1. RbBrCl2 (P6_3/mmc): DD-RSH-CAM calculated widest gap near the Fermi level 6.168 eV, calculated gap between filled and empty levels 6.168 eV
2. Ga2AlAsSb2 (C222), Sn substituting for As, 25% Sn: HSE calculated widest gap near the Fermi level 0.375 eV, calculated gap between filled and empty levels 0.000 eV
3. RhAlCl6, substitutional Co impurity at the Rh site (Co(Rh)) in a sheet, 1 in every 4 substituted: HSE calculated widest gap near the Fermi level 3.240 eV, calculated gap between filled and empty levels 3.240 eV
4. Mg2Zn5O7 (Imm2), substitutional Hg impurity at the Zn site (Hg(Zn)) (site 1 of 3), 1 in every 10 substituted: r2SCAN+D3(BJ) calculated widest gap near the Fermi level 1.127 eV, calculated gap between filled and empty levels 1.127 eV
5. BaH5O3Br (P4/nmm), substitutional F impurity at the O site (F(O)) (1-fold site), 1 in every 12 substituted: rVV10 calculated widest gap near the Fermi level 4.129 eV, calculated gap between filled and empty levels 0.000 eV
6. BaSrSnO4 (Cmcm), substitutional La impurity at the Sr site (La(Sr)), 1 in every 6 substituted: HSE calculated widest gap near the Fermi level 3.959 eV, calculated gap between filled and empty levels 0.000 eV
7. HfZr3O8 (I-42m), neutral Hf interstitial, 24-atom cell: HSE calculated widest gap near the Fermi level 2.517 eV, calculated gap between filled and empty levels 0.896 eV
8. hexagonal CrSi2, substitutional Ir impurity at the Cr site (Ir(Cr)), 1 in every 9 substituted: HSE calculated widest gap near the Fermi level 0.295 eV, calculated gap between filled and empty levels 0.000 eV [experiment: undoped CrSi2 (P6222): band gap 0.3 eV (approximate value)]